Computed values

| Compound | Space group | Method | Hole effective mass mh* harmonically averaged over directions [m_e] |
|---|---|---|---|
| BaSi₄O₉ | #5 | mTASK | 2.075 |